AgLaO₄Ru (Pmc2₁, no. 26) by r²SCAN => largest atomic moment 1.39 μB, magnetisation 0.00 T, size of the spin polarisation at Fermi level 0.00 %, lead of parallel spins over the best other order -90 meV per magnetic atom
tetragonal BaC2 (I4/mmm) by r²SCAN => calculated band gap 1.9 eV
AlB₂O₆Y (P6₃/m, no. 176) by a fit to the RPA's screening (on r²SCAN's bands) => inverse range of the screening 1.47 Å⁻¹
Sr2BiFeO6 (C2/m) by r²SCAN+U => density 6.72 g/cm³, energy above competing phases -13 meV/atom
B₅Fe₃Mn (Cmcm, no. 63), double counting: fixed, kelvin: 600 by r²SCAN+DMFT at 600 K with a fixed double counting => magnetic ions' share of the states at the poorer edge of the gap by DMFT, taken as 0 if there is no gap or a wide band sets it 0.00 %
Mn3PtSb2 (P-4m2) by r²SCAN => density 8.47 g/cm³, energy above competing phases 30 meV/atom, cohesive energy 3.79 eV/atom, states at Fermi level 0.26 per eV per atom
Sc4Ti2O3N3 (P-3m1) by r²SCAN => magnetic moment 0.0 μB per atom
BiMnO₅Si (C2/c, no. 15) by HSE06 => calculated least direct gap 3.73 eV, calculated band gap with spin-orbit coupling 3.71 eV
GeO₂Si₂ (P1, no. 1) by r²SCAN => calculated least direct gap 1.94 eV
Ni₄P₄Ti₃ (Pm, no. 6) by r²SCAN => formation energy -1.0 eV per atom
CuSe (P3̄m1, no. 164) by r²SCAN+rVV10 => density 6.00 g/cm³, cohesive energy 3.54 eV/atom, states at Fermi level 0.729 per eV per atom; vs experiment: CuSe (P63/mmc): density 5.99 g/cm³ (298 K), cohesive energy 603 kJ/mol (heats of formation)
Ti2W7Fe (P4/mmm) by r²SCAN (remark: the magnetic order is undecided) => magnetic moment 0.0 μB per atom